Computed values

Within r2SCAN+rVV10, Sn5S2Br6 (space group C2/m) is found to have an electron mass within layers of 0.47 m_e, an electron density of states mass of 0.87 m_e, an effective density of conduction states at 300 K of 2e+19 per cm³, a distance to the next conduction band of 0.61 eV, a hole mass of 1.2 m_e and a hole mass within layers of 2.5 m_e.